RPBE//rev-vdW-DF2 run on AlH2(CH3)* → AlH(CH3)* + H* step on Al-terminated D0₂₃-ZrAl3(110) (remark: this method puts whole depositions too far uphill) finished: ΔE of reaction with adsorbates at infinite separation = 0.15 eV
r2SCAN+rVV10 run on otherwise clean GaP(110), reaction H* + H* → H2(g) (recombinative desorption) at two top atoms that face each other across a trough (Ga-H and P-H), 1.25 nm² cell (remark: its k-points omit Γ, so the gap may be too wide) finished: lowest unoccupied eigenvalue of the final-state slab (E_vac = 0, any gas-phase product removed) = -3.93 eV
PBEsol ΔSCF on r2SCAN+rVV10 geometries run on hydroxylated wurtzite ZnO(10-10) with 3.0 on-top OH, 3.0 μ-OH and 3.0 H2O per square nanometre, F atom (in F6Mo; bonded to Mo; one of 3 alike) of reacted MoF6 (turned into F6MoO (with O from the slab, on Zn)), coverage = 0.75/nm2 (remark: not checked against measurements; other products may be lower) finished: F 1s binding energy shift relative to F bonded to Mo in gas-phase MoF6 = -3.94 eV
r2SCAN molecular dynamics run on initially bare amorphous HfO2, with O replaced by 2 F at 2.5 per nm², recoil ejection of HfF from the surface, HfF launched outward along the surface normal with 17.18 eV, all its atoms moving at one velocity, 2 Hf-O and 2 Hf-F surface bonds, Hf 1.83 Å below the highest atom, 1.19 nm² cell at 0 K, single run (remark: a learned potential made the glass) finished: HfF3O exit angle relative to the normal as it clears the surface = 18 degrees, lateral kinetic energy of HfF3O as it clears the surface = 0.31 eV, internal (rotational + vibrational) kinetic energy of the ejected HfF3O as it comes clear = 2.05 eV, E_kin of the slab at the instant the ejected HfF3O clears the surface = 1.18 eV, maximum displacement magnitude among slab atoms when the HfF3O has just cleared the surface = 0.48 Å
HSE06 ΔSCF on r2SCAN+rVV10 geometries run on hydroxyl-covered (0001) face of alpha-Al2O3 bearing 15.3 bridged OH groups per square nanometre, C atom (in a molecule with no bond to the surface; bonded to H, 2 C and Co; one of 5 alike) of intact adsorbed CoCp(CO)2, coverage = 0.73/nm2 (remark: not checked against measurements) finished: core-level C 1s binding-energy shift (relative to C bonded to H, 2 C and Co in gaseous CoCp(CO)2) = -0.90 eV
r2SCAN ΔSCF on HSE06 geometries run on amorphous InGaZn4O7 with an amorphous HfO2 overlayer, O atom (bonded to 4 Hf at 2.05 to 2.63 Å; 1.7 Å into the amorphous HfO2 from the interface) in a stack (remark: atoms' shifts narrowly missed their lab check; one small model of the interface) finished: O 1s CLS vs. mean BE inside a-HfO2 = 0.40 eV
LAK on r2SCAN geometries run on amorphous indium-zinc oxide (1:1 In:Zn), O atom (bonded to 1 In and 2 Zn at 1.87 to 2.04 Å), non-defective cell, melt-quench realization 7 (remark: such values missed their lab check; a learned potential made the glass) finished: nuclear quadrupole coupling constant C_Q of ¹⁷O = 3.13 MHz
r2SCAN+rVV10 run on polar Pca2₁ Hf0.5Zr0.5O2 with cation-site fractions of 3.12% Y and 3.12% P, zero stress, single Hf15Zr15YPO64 SQS, homogeneous polarization switching via Pbcm, O ions crossing the cation planes (remark: not checked against measurements) finished: energy barrier to polarisation reversal, ΔE_b = 155.8 meV per formula unit, energy offset of the reversed-polarization state from the starting state, without dopant migration = 6.0 meV per formula unit, P_s = ΔP/2 along the c axis = 74.2 μC/cm2
HSE06 ΔSCF run on amorphous InGa3Zn2O8 with an amorphous Al2O3 overlayer, Ga atom (bonded to 4 O at 1.80 to 1.87 Å; 2.0 Å from the defect's centre; 5.2 Å into the amorphous InGa3Zn2O8 from the interface) at an O vacancy (charge +2; 6.5 Å into the amorphous InGa3Zn2O8 from the interface) in a stack (remark: atoms' shifts narrowly missed their lab check; one small model of the interface; includes a wider rearrangement of the stack; atoms move off their sites) finished: Ga 2p chemical shift from the average binding energy in the bulk-like region of the amorphous InGa3Zn2O8 in the absence of the defect = 0.97 eV
PBE0-D3(BJ) on r2SCAN+rVV10 geometries run on vitreous SnO2, one He atom (remark: not checked against measurements; a learned potential made the glass) finished: solution energy at the most stable site (relative to the free gas, negative if bound, median of 5 cells) = 0.25 eV
hybrid DFT (HSE06) run on monoclinic ZrO2 (P21/c), F on O's site next to Hf on Zr's site, charge 0, spin 1/2, on the O site with 3 Zr at a mean 2.09 Å, about C1 symmetry, nucleus: O with 4 Zr at 2.16 to 2.26 Å, 4.0 Å from the atom with the most spin finished: isotropic ¹⁷O hyperfine constant A_iso = -0.66 MHz, A_dip(¹⁷O) (A∥ = A_iso + 2A_dip) = -2.44 MHz, ¹⁷O C_Q = -0.61 MHz, nuclear quadrupole coupling asymmetry η = 0.42, atomic spin population (Voronoi partitioning) = 0.026 electrons, l = 1 component of the spin population in the atom's PAW sphere = 0.008 electrons
r2SCAN on HSE06 geometries run on 4H-SiC (P63mc), B on C's site next to Be on Si's site, 4H polytype, charge -2, spin 1/2, on the hexagonal site of Si and the quasi-cubic site of C, about Cs symmetry, nucleus: C with 4 Si at 1.87 to 1.91 Å, 3.07 Å from the atom with the most spin, mean of 2 alike (remark: in a test radical the isotropic part was over 25% off the all-electron value) finished: ¹³C isotropic hyperfine parameter a_iso = 19.1 MHz, dipolar part of the ¹³C hyperfine interaction, (A∥ − A_iso)/2 = 4.12 MHz
PBEsol + non-self-consistent spin-orbit coupling on rescaled r2SCAN geometries run on PtAl (P213, #198), freestanding (100) thin film (t = 1.22 nm), thickness: 10 atomic layers, both terminations: Al/Pt, cut 0.92 Å above the next Al/Pt layer, top-face adsorbate: F (ordered, 4.2 atoms/nm²), T: 300 K, current: in-plane <100> axis of lower conductance (remark: not checked against measurements) finished: width-normalised ballistic conductance for a chemical potential shift of -0.2 eV = 5.02 G₀/nm, width-normalised ballistic conductance for a chemical potential shift of -0.1 eV = 3.79 G₀/nm, width-normalised ballistic conductance for a chemical potential shift of +0.1 eV = 4.19 G₀/nm, width-normalised ballistic conductance for a chemical potential shift of +0.2 eV = 4.15 G₀/nm
r2SCAN+rVV10 run on β-Si3N4(0001) with Cl and NH coverages of 6.0 and 6.0 nm⁻², etch step (*N)2(*NH)SiCl + HF(g) → (*N)2SiClF + *NH2 (HF breaking the Si-N back bond (to *NH)), 1.50 nm² supercell finished: zero-point energy correction to the adsorption energy prior to reaction = 0.03 eV
DFT (PBEsol) run on Pca2₁ HfO2 with 6.25% Nd on cation sites, compensated by vacancies on 1.56% of O sites, (111) epitaxial film, 0% biaxial strain, alloy modeled by one Hf30Nd2O63 SQS, polarization reversal of 32 formula units along the lowest path found without constraints (remark: not checked against measurements) finished: energy barrier to polarisation reversal, ΔE_b = 47.9 meV per formula unit
RPBE//rev-vdW-DF2 run on reaction (CH3)3CNH2* → CH3C(CH2)(CH3)NH2* + H* on Ir(111) precovered with 1.9 hfac per nm², 1.61 nm² cell, hfac: hexafluoroacetylacetonate (remark: the reactant is unbound in this method, so this means little) finished: intrinsic activation energy of the surface step, from the adsorbed reactant = 0.84 eV
one-shot HSE06 on r2SCAN+rVV10 orbitals and geometries run on freestanding (101)-oriented tetragonal Hf0.5Zr0.5O2 (P42/nmc) thin film with a thickness of 6 cation layers, hkl referred to a 3.6×3.6×5.2 Å cell, Hf/Zr alternating planes, clean surfaces, 2 Ga substituting Hf and 1 O vacancy per 45 Å², dopants in cation layer 2 (remark: the same calculation in r2SCAN+rVV10 missed its lab check; the doped film is only metastable; the doped film is only metastable with the dopants in the middle) finished: Ga segregation energy from the middle of the slab, negative values favourable = -0.381 eV per Ga
HISS run on cubic yttrium oxide (Ia-3, #206), Si substituting for Y (Si_Y), Y site with O coordination number 6 and average bond distance 2.28 Å, supercell moment 0 μB for charge -1, 1 μB for charge -2, metastable atomic arrangement for charge -2 (remark: it has rearranged away from the named sites; the host also self-traps holes; such values missed their lab check) finished: emission FWHM at 0 K for hole capture in charge state -2 = 0.57 eV
DFT (r2SCAN) run on amorphous gallium-zinc oxide (2:1 Ga:Zn), Ga atom (bonded to 4 O; 3.13 Å from the defect) at interstitial H (charge +1; as a hydroxyl; nearest metals Ga at 2.4 Å, Zn at 2.5 Å, Ga at 2.6 Å, Ga at 3.0 Å and Ga at 3.1 Å) (remark: not checked against measurements; a learned potential made the glass; without the cell's charged background, about 0.2 eV higher per unit of positive charge; with the core hole its sign may differ) finished: initial-state Ga 1s binding energy relative to the average for gallium in the defect-free film = -0.13 eV, Ga 1s BE shift (initial state only, same atom, defective minus pristine) = 0.22 eV
r2SCAN+rVV10 with HSE06 band edges run on zincblende cadmium telluride (F-43m, #216), As substituting for Te (As_Te), chemical potentials referenced to the elemental phases (remark: not checked against measurements) finished: defect formation energy E^f for a mid-gap Fermi level = 1.26 eV, ground-state defect charge for E_F − E_V = E_g/2 = -1 e
transition-state theory with Eckart tunneling on PW6B95-D3(BJ)//ωB97X-D3(BJ) run on oxygen atom transfer between Ir(CH2CHCH2)(CO)2 and N2O to give IrO(CH2CHCH2)(CO)2 and N2 in the gas phase (remark: the same calculation in ωB97M-V missed its lab check on rates; a far lower saddle may exist) finished: log₁₀ of the rate coefficient in cm³ molecule⁻¹ s⁻¹ at 100 °C in the high-pressure limit = -38.8, log₁₀ of the rate coefficient in cm³ molecule⁻¹ s⁻¹ at 200 °C in the high-pressure limit = -33.3, log₁₀ of the rate coefficient in cm³ molecule⁻¹ s⁻¹ at 300 °C in the high-pressure limit = -29.7, log₁₀ of the rate coefficient in cm³ molecule⁻¹ s⁻¹ at 400 °C in the high-pressure limit = -27.1
HISS + transition-state theory with r2SCAN prefactors run on missing oxygen atom in the amorphous In2O3 network, 180-atom model no. 5 (remark: a learned potential made the glass; not checked against measurements) finished: Arrhenius activation energy of the defect diffusivity (q = +2, 100–400 °C) = 1.15 eV, lg(D_0 / cm² s⁻¹), charge state +2, Arrhenius fit over 100–400 °C = -1.5
RPBE run on diffusion of the pair of substitutional Cu and a vacancy on Ni sites along the Σ7 (321)[-111] symmetric tilt grain boundary in CsCl-type NiAl (remark: not checked against measurements) finished: E_m along [-111] = 1.87 eV, E_m along [1-45] = 1.88 eV, lowest-direction migration energy relative to bulk = -0.53 eV, migration barrier in the easiest direction minus the bulk's, plus the segregation energy = -0.84 eV
optB88-vdW//rev-vdW-DF2 run on Cl* on H-precovered, Ni/Si-terminated NiSi(111) (2.6 H/nm²), 1.16 nm² surface supercell (remark: the same calculation in rev-vdW-DF2 missed its lab check on clean surfaces; the layer rearranges into a higher form than its reference, and a lower one may exist) finished: adsorption energy, with more negative values meaning stronger binding = -3.45 eV, weakening of adsorption relative to the clean surface (positive if weaker) = 0.37 eV